DFT results

Task: estimate the r2SCAN+D4 result for alpha-NaHg(001) surface (5.1-Å-thick slab) (remark: doubtful: it includes the strain energy of another functional's geometry).
Answer: surface energy 0.35 J/m²

Task: estimate the SG4 result for a neutral Ti vacancy in Ti2V3Fe (space group R-3m) (24-atom cell).
Answer: density of states within about 0.4 eV of the Fermi level 1.217 states/eV per atom

Task: estimate the DFT-HSE06 result for a neutral selenium-site vacancy in WSeTe (space group Pmmn) (cell size N$_{atoms}$ = 24).
Answer: theoretical widest gap near the Fermi level 0.740 eV and theoretical gap between filled and empty levels 0.740 eV

Task: estimate the DFT-r2SCAN result for the (100) surface of LaSc2Rh9 (space group C2/m) (4.2 Å film).
Answer: work function 4.41 eV